{"compound": "gaseous MoHCl4", "system": "name: tetrachlorohydridomolybdenum", "method": "binary-encounter-Bethe (BEB) theory on G0W0 levels//ωB97X-D3(BJ)", "remark": "not checked against measurements", "k_ion (Maxwellian electrons, kBT = 2 eV) [m³/s]": 3.9e-16, "k_ion (Maxwellian electrons, kBT = 3 eV) [m³/s]": 3.6e-15, "k_ion (Maxwellian electrons, kBT = 5 eV) [m³/s]": 2.5e-14, "k_ion (Maxwellian electrons, kBT = 10 eV) [m³/s]": 1.4e-13}
{"compound": "amorphous oxide with a metal composition of In:Ga:Zn = 10:1:1", "system": "O atom (bonded to 3 In; 3.01 Å from the defect) at interstitial H (charge -1; as a hydroxyl; nearest metals In at 2.7 Å, In at 2.8 Å, In at 2.8 Å, In at 3.0 Å and In at 3.0 Å)", "method": "LAK on r²SCAN geometries", "remark": "such values missed their lab check; a learned potential made the glass; metals trap two of the electrons, and in HSE06 such forms are almost never as stable as charge +1; includes a lasting rearrangement of the glass", "NQCC C_Q for ¹⁷O [MHz]": 4.45}